{"formula": "amorphous HfO2 with 6.7 OH per nm²", "case": "reaction Hf(NEtMe)4 → Hf(NEtMe)3* + NEtMe* (Hf(NEtMe)4 = tetrakis(ethylmethylamido)hafnium), 1.19 nm² cell", "xc": "r²SCAN+rVV10", "remark": "one patch of a glass that a learned potential made", "Hf–O separation at the saddle point for the bond that forms [angstrom]": 2.34, "N–Hf separation at the saddle point for the bond that forms [angstrom]": 2.23, "Hf–N separation at the saddle point for the bond that breaks [angstrom]": 2.99, "TS imaginary frequency (lower bound) [1/cm]": 46}